r2SCAN meta-GGA run on Pd (Fm-3m), (311) surface, 8.2 Å film finished: electron work function = 4.99 eV [measured: Pd (Fm-3m): work function = 4.98 eV (average value)]
r2SCAN meta-GGA run on FeCo6Ni2, (001) film, about 10 Å thick (on the ordered crystal's own axes), with Mn for the outermost Co finished: electron work function = 4.28 eV
DFT (PBEsol) run on orthorhombic ordered CdS0.2Se0.8 (Immm), (100) facet, 5.9 Å thick finished: electron work function = 4.99 eV
HSE06 hybrid DFT run on tetragonal Pt4NiAg intermetallic (P4/mmm), (101) facet, 10.7 Å thick finished: electron work function = 4.88 eV
HSE06 hybrid DFT run on AgAuCuSn intermetallic, slab model of the (010) surface, ≈9-Å-thick layer with the outermost Ag substituted by Pd, indices in the ordered crystal's lattice basis finished: electron work function = 4.69 eV
r2SCAN meta-GGA run on cubic YAuAgIn intermetallic (F-43m), (110) facet, 9.7 Å thick finished: electron work function = 3.83 eV
HSE06 hybrid DFT run on monoclinic MnCo4Ni8 intermetallic (C2/m), (100) facet, 7.8 Å thick finished: electron work function = 4.08 eV
optPBE-vdW run on tetragonal LaYInGa intermetallic (P4mm), (110) facet, 7.8 Å thick finished: electron work function = 3.63 eV
DFT (PBEsol) run on PdAgZn2 (Fm-3m), (110) surface, 8.7 Å film finished: electron work function = 4.78 eV
HSE06 hybrid DFT run on MgLaCuGa2 (I-4m2), (100) surface, 4.3 Å film finished: electron work function = 3.21 eV
SG4 run on monoclinic Y6BS5 (C2/m), (100) facet, 9.4 Å thick finished: electron work function = 3.21 eV
MS1 run on trigonal YAlSi2 (yttrium aluminum silicide) (P-3m1), (10-11) facet, 16.9 Å thick finished: electron work function = 4.25 eV